Simulation summary

formula & symmetry & theory & incompressibility [GPa] & observed \\
\hline
orthorhombic Br & Cmce & r2SCAN+D3(BJ) & 13 & bulk modulus 14.3 GPa (solid) \\